{"compound": "ordered In0.25Al0.75As", "space_group": "P-43m", "system": "Ca-on-Al substitution, ordered phase of the alloy", "method": "DD-RSH-CAM", "remark": "not converged with the cell's size; this method missed its lab check", "(0/−) charge transition level above the VBM [eV]": 0.31, "(0/−) charge transition level below the CBM [eV]": 1.94}
{"compound": "zircon-type ZrSiO4", "system": "Li-on-Si substitution", "method": "DD-RSH-CAM", "(0/2−) charge transition level above the VBM [eV]": 3.22, "(0/2−) charge transition level below the CBM [eV]": 4.77, "(2−/3−) charge transition level above the VBM [eV]": 3.29, "(2−/3−) charge transition level below the CBM [eV]": 4.71}
{"compound": "c-Si", "system": "Zn-Zn pair (Zn_Si–Zn_Si), M_tot = 2 μ_B at q = 0, M_tot = 1 μ_B at q = -1", "method": "HISS", "remark": "the spin is unsure; this method missed its lab check", "(0/−) charge transition level above the VBM [eV]": 0.38, "(0/−) charge transition level below the CBM [eV]": 1.04}
{"compound": "substitutional CH on the Se site in freestanding single-layer 1T-ZrSe2", "method": "rev-vdW-DF2", "remark": "a shallow level, mostly set by the cell's size; depends on the cell's size; one charge is never the lowest in HSE06 (negative U); such values missed their lab check", "(0/−) charge transition level above the VBM [eV]": 0.15, "(0/−) charge transition level below the CBM [eV]": 0.31, "vacuum-referenced (0/-1) charge transition level [eV]": -5.61}